First-principles data

Q: What does r2SCAN+rVV10 give for an isolated sheet of Sb₂Te₃ [R3̄m] (layer number N = 1)?
A: The electron affinity is 4.09 eV.

Q: What does DFT-r2SCAN give for a neutral Ge(Si) center (next to 1 Ge and 3 Sn) in ordered Sn₀.₅Ge₀.₂₅Si₀.₂₅ [P3m1] (32-atom supercell)?
A: The mean outward shift of the defect site's first shell of neighbours is 0.033 Å and the largest shift of a host atom is 0.041 Å.

Q: What does revPBE give for the In₃AsSb₂ (112̄0) surface [P3m1] (6.8 Å thin film) (remark: doubtful: it includes the strain energy of another functional's geometry)?
A: The surface energy is 0.33 J/m2.

Task: estimate the PET-OMAD-S (machine-learned potential) result for Ba₂CaNBi [P4/mmm].
Answer: bulk modulus 39 GPa

Q: What does DFT-PBEsol give for a Ba(La) center in LaYCu₂Sb₄ [P4mm] (on 1 of 4 sublattice sites)?
A: The density of states within about 0.4 eV of the Fermi level is 0.316 states/eV per atom.

Task: estimate the revTPSS result for a P(S) center in a sheet of WSSe (on 1 of 12 sublattice sites) (remark: doubtful).
Answer: ionization potential 5.70 eV

Q: What does SevenNet-l3i5 (machine-learned potential) give for an As(Ge) center in Si₂CGe [R3m] (on 1 of 7 sublattice sites) (remark: doubtful: it relaxed to a cell whose proportions differ from the given one's by over 8%)?
A: The substitution energy is -0.23 eV.

Q: What does DFT-PBE give for a neutral Mn interstitial in Mn5O8 [C2/m] (26-atom cell) (remark: doubtful: the moment doesn't fit the electron count, so bands are partly filled on this k-mesh)?
A: The net spin moment of the cell is 2.809 μB and the largest spin moment on one atom is 3.556 μB.

Task: estimate the optB86b-vdW result for MoSeTe [P6̄m2].
Answer: theoretical widest gap near the Fermi level 0.600 eV and theoretical gap between filled and empty levels 0.600 eV

Task: estimate the MACE-MPA-0 (machine-learned potential) result for the (111) surface of Cs2SnI6 [Fm-3m] (6.7 Å film).
Answer: surface energy 0.04 J/m2

Task: estimate the DFT-PBE result for Sc3In2N5 [Immm] (remark: doubtful).
Answer: static dielectric constant 51.2

Task: estimate the DFT-PBE result for BaHCl [P4/nmm] (remark: doubtful: it includes the strain energy of another functional's geometry).
Answer: formation energy -1.62 eV/atom

Task: estimate the DFT-PBEsol result for IrCoSi₂ [P2₁].
Answer: formation energy -0.67 eV/atom

Measurements on ZnS (F-43m) find a band gap of 3.6 eV (sphalerite, at Γ).
Q: What does PBEsol+D3(BJ) give for sphalerite (ZnS)?
A: The theoretical band gap is 2.19 eV.

Q: What does PBE0 give for the (100) surface of In3Ga2As5 [Imm2] (4.2 Å film)?
A: The electron affinity is 3.10 eV.

Task: estimate the DFT-PBEsol result for a slab cut parallel to the (001) plane of TaC (thickness ~13 Å, Mo replacing the outermost Ta atoms).
Answer: density of states within about 0.2 eV of the Fermi level 0.430 states/eV per atom